Computed values

johachidolite (CaAlB3O7) / r²SCAN / distance to the next valence band 0.06 eV
BaTbAgS3 (space group C2/m, No. 12) / r²SCAN+rVV10 / distance to the next valence band 0.47 eV
Ba2IF3 (space group P-3m1, No. 164) / r²SCAN / distance to the next valence band 0.00 eV
LiLa2VO6 (space group P-1, No. 2) / r²SCAN / distance to the next valence band 0.02 eV
Tb3GaO6 (space group Cmc21, No. 36) / r²SCAN / distance to the next valence band 0.11 eV
C13H12O2 (space group P-1, No. 2) / r²SCAN+rVV10 / distance to the next valence band 0.24 eV
LiMgHgBi (space group F-43m, No. 216) / r²SCAN / distance to the next valence band 0.87 eV
Cs3BiSb2O6 (space group P-3m1, No. 164) / r²SCAN / distance to the next valence band 1.16 eV